First-principles data

compound & system & method & remark & result \\
\hline
shorted metal-ferroelectric-metal structure of Pca2_1 Hf$_{0.5}$Zr$_{0.5}$O$_{2}$(001) with Mo(110) as top and bottom electrodes & 8 cation planes thick, ordered alloy, bcc Mo strained to fit the film, abrupt single-domain model, polarization counted from cubic fluorite, with Mg in place of all the outermost cations and 1 O removed for each outermost cation at its top interface, polarized toward the top interface, at the interface that the polarization points away from & r2SCAN+rVV10 & not checked against measurements; the film became distorted at an interface & areal density of contacts from the film's O to the electrode's Mo 18.9 per nm²; shortest length of contacts from the film's O to the electrode's Mo 2.06 Å; mean length of contacts from the film's O to the electrode's Mo 2.18 Å; areal density of contacts from the film's Hf to the electrode's Mo 12.6 per nm²; shortest length of contacts from the film's Hf to the electrode's Mo 2.95 Å; mean length of contacts from the film's Hf to the electrode's Mo 3.43 Å \\
an intermediate of the gas-phase ligand exchange TaHCl4 + BH3 → TaH2Cl3 + BH2Cl & singlet, with both the old and the new bonds & ωB97X-D3(BJ) & - & B-Cl distance (bond that the reaction forms) 1.85 Å; B-Cl Mayer bond order (bond that the reaction forms) 0.93 \\
amorphous Ga-Zn oxide (Ga:Zn = 2:1) & O atom (bonded to 2 Ga and 2 Zn; to 2 Ga and 1 Zn without the defect; 2.92 Å from the defect) at interstitial H (charge +1; as a hydroxyl; nearest metals Ga at 2.3 Å, Zn at 2.6 Å, Zn at 2.6 Å, Ga at 3.0 Å and Zn at 3.3 Å) & DFT (r2SCAN) & such values missed their lab check; a learned potential made the glass; the sign means little, as η is near 1 & quadrupole coupling C_Q of ¹⁷O -2.88 MHz; field-gradient asymmetry η 0.90 \\
aqueous cleavage of the Si-O bond of Si-OH at a bridgehead of the cage Si(OSiH2O)3SiH (a cluster model of SiO2) by acid hydrolysis with H3O⁺ & 3 additional explicit water molecules, 1 M etchant, associative mechanism & ωB97M-V/C-PCM//B3LYP-D4 & this method missed its lab check; probably too high, as the hydronium must stay beside the bond & Gibbs energy of the reactant complex relative to the separated reactants (25 °C) 39.4 kJ/mol; Gibbs energy of the intermediate relative to the separated reactants (adduct, 25 °C) 87.4 kJ/mol; Gibbs energy of the product complex relative to the separated reactants (25 °C) 48.8 kJ/mol \\
the reaction Zn(C2H5)2* → Zn(C2H5)* + C2H5* on Ru(0001) precovered with 9.8 O per nm² & 1.02 nm² cell & RPBE//rev-vdW-DF2 & the clean surface's value is doubtful; it binds differently on the clean surface & energy of the transition state less that on the clean surface, both relative to the gas 0.17 eV \\
HfH(cyclo[CCHCHCHCH])(NH)Cl adsorbed on Hf/N-terminated HfN(100) & - & rev-vdW-DF2 & this method missed its lab check & formation energy (against Hf(s), CH4(g), HCl(g), NH3(g) and H2(g)) -0.43 eV \\
underdense amorphous InGaZnO$_{4}$ of density 4.75 g/cm³ & O atom (bonded to 1 Ga and 2 Zn; 2.82 Å from the defect) at an O vacancy holding one H (charge -1; as H on metal; the missing O was bonded to 3 In; nearest metals In at 1.7 Å, In at 1.7 Å, In at 2.2 Å, Zn at 3.1 Å and Zn at 3.3 Å) & HSE06 on r2SCAN geometries & such values missed their lab check; a learned potential made the glass; it may ionize in a larger cell; metals trap two of the electrons, and in HSE06 such forms are almost never as stable as charge +1 & quadrupole coupling C_Q of ¹⁷O 5.63 MHz \\
WO2Cl2 adsorbed on Si-terminated tetragonal WSi2(112) precovered with 12.9 O per nm² & 1.24 nm² cell & rev-vdW-DF2 & this method missed its lab check on clean surfaces; the surface itself rearranges; an adsorbed state may be short-lived; it may split as it lands; may include a further rebuilding of the surface & adsorption energy (negative if bound) -1.06 eV \\
amorphous InGaZnO_x (In/Ga/Zn molar ratio 3/1/1) & O atom (bonded to 2 In, 1 Ga and 1 Zn; 3.41 Å from the defect) at interstitial H (charge -1; as H on metal; nearest metals In at 1.8 Å, In at 1.9 Å, In at 3.1 Å, In at 3.3 Å and Ga at 3.4 Å) & DFT (r2SCAN) & such values missed their lab check; a learned potential made the glass; usually not the lowest form at this charge & quadrupole coupling C_Q of ¹⁷O -2.18 MHz; field-gradient asymmetry η 0.85 \\
gas-phase reaction SiMe3(NMe2) + HF → SiMe3F + HNMe2 & - & transition-state theory on r2SCAN-D4//PBE0-D3(BJ) & not checked against measurements; the barrier from the reactants' complex may be much higher & log10 of the rate per molecule in s⁻¹ under 100 Pa of the co-reactant (200 °C) 1.4; log10 of the rate per molecule in s⁻¹ under 100 Pa of the co-reactant (300 °C) 1.5; log10 of the rate per molecule in s⁻¹ under 100 Pa of the co-reactant (400 °C) 1.5 \\
amorphous ternary oxide containing indium and gallium in a mole ratio of 1 to 5 & Ga atom (bonded to 4 O; 3.62 Å from the defect) at an O vacancy (charge +2; the missing O was bonded to 3 Ga; nearest metals Ga at 2.0 Å, Ga at 2.0 Å, Ga at 2.3 Å, Ga at 2.8 Å and Ga at 3.0 Å) & HSE06 on r2SCAN geometries & such values missed their lab check; a learned potential made the glass & quadrupole coupling C_Q of ⁷¹Ga 18.3 MHz \\
interstitial H near the interface of HfO2 on Ge(001) & 0.2 Å into the amorphous HfO2 from interface 1, the upper (001) face of Ge against HfO2, bonded to 1 O at charge +1, bonded to 1 O at charge -1 & hybrid DFT (HSE06) & one site in one model; a metastable level; includes a wider rearrangement of the stack; the H stays a proton, with its electrons on the stack's own atoms; this method missed its lab check & vertical level above valence band of Ge (charge 0 to -1) 0.63 eV; relaxation energy after the vertical transition (charge 0 to -1) 0.22 eV; mass-weighted displacement ΔQ between the charge states (0/-1) 4.5 amu^½ Å \\
capacitor at V = 0 (film: wurtzite Al$_{0.86}$Sc$_{0.14}$N (0001), both electrodes: VN (111) with N termination) & thickness = 8 cation planes, lower-concentration cation in ordered zigzag chains, misfit strain applied to the rock-salt VN electrodes, abrupt interfaces and a single domain assumed & PBEsol with a finer k-mesh on r2SCAN+rVV10 geometries & the same calculation in HSE06 missed its lab check; an electrode reconstructed & electron barrier (interface that the polarization points away from) 2.40 eV; electron barrier (interface that the polarization points toward) 2.53 eV; hole barrier (interface that the polarization points away from) 0.99 eV; hole barrier (interface that the polarization points toward) 0.86 eV \\
amorphous ternary oxide containing indium and zinc in a mole ratio of 5 to 1 & O atom (bonded to 3 In and 1 Zn; 3.83 Å from the defect) at interstitial H (charge +1; as a hydroxyl; nearest metals In at 2.6 Å, In at 2.8 Å, In at 2.9 Å, In at 2.9 Å and In at 3.1 Å) & LAK on r2SCAN geometries & such values missed their lab check; a learned potential made the glass & quadrupole coupling C_Q of ¹⁷O -1.80 MHz \\
clean GaAs(110) & surface Ga atom (bonded to H and 3 As; 0.1 Å below the adsorbate-free surface's top heavy atom) beside the adsorbed product of the step H2 → H* + H* (H2 dissociates at a bond to H), θ = 0.74 nm⁻² & r2SCAN on r2SCAN+rVV10 geometries & the product may have lower forms & Bader charge of Ga (ground state) 0.82 e; Bader charge of Ga (with the core hole, counting its charge) 0.82 e \\
γ-InSe:P (R3m) with 2% of Se replaced by P (3.4 × 10^20 cm^-3) & bulk layered crystal, periodic array of neutral dopants, site beside 3 In (in its layer's lower half, along z), at the undoped r2SCAN+rVV10 lattice, site symmetry 3m & r2SCAN on r2SCAN+rVV10 geometries & not checked against measurements; another form is close in energy, and other methods may prefer it & change from spin-orbit coupling in the Fermi level's depth in the band (undoped host with as many holes in rigid bands) 0.012 eV \\